| crystal | symmetry | functional | remark | result | experiment |
|---|---|---|---|---|---|
| wurtzite CdTe | P6₃mc | LDA | - | K_0 47 GPa | CdTe (zincblende, F-43m): bulk modulus = 42 GPa |
| Lu₂YAlO₆ | I4/m | TPSS | doubtful: it includes the strain energy of another functional's geometry | heat of formation -3.22 eV per atom | - |